{"compound": "Mn2S2Se", "system": "free-standing 2D crystal, at the lattice parameters of Ti2S2Se", "method": "PBEsol", "electronic DOS in a window of about ±0.2 eV centered on the Fermi energy [states/eV per atom]": 0.515, "largest local magnetic moment (spin contribution) [μ_B]": 3.646}
{"compound": "tetragonal TiVO4", "space_group": "I-4m2, tetragonal", "system": "P = 16 GPa", "method": "PBEsol", "electronic DOS in a window of about ±0.2 eV centered on the Fermi energy [states/eV per atom]": 0.413, "spin polarisation in the vicinity of the Fermi level [%]": 77.60, "largest local magnetic moment (spin contribution) [μ_B]": 0.578}